DFT results

Task: estimate the r2SCAN result for Nb1 Pd8 Zn2 in C2/m.
Answer: absorption of a small sphere in water (400 to 700 nm) 11 μm²/μm³ and absorption of a small sphere in water (700 to 1350 nm) 3.6 μm²/μm³

Q: What does r²SCAN+rVV10 give for Pt1 S6 Ta2 in C2/m?
A: The absorption of a small sphere in water (400 to 700 nm) is 6.5 μm²/μm³ and the absorption of a small sphere in water (700 to 1350 nm) is 5.0 μm²/μm³.